DFT results

## RbLiSi₂O₅ (Pca2₁)
r²SCAN results
mean atomic volume: 13.6 Å³/atom

## Na₂Si₃O₇ (sodium trisilicate) (Cmc2₁)
r²SCAN results
calculated E_g (direct): 5.50 eV